Q: What does r²SCAN+D4 give for B2AsP [Pmc21, orthorhombic] (remark: doubtful: it includes the strain energy of another functional's geometry)?
A: The energy of mixing from BP and BAs in the P63mc structure is 7.848 meV/atom.

Q: What does RPA@r²SCAN give for B4As3P [P63mc]?
A: The energy of mixing from BP and BAs in the P63mc structure is 7.747 meV/atom.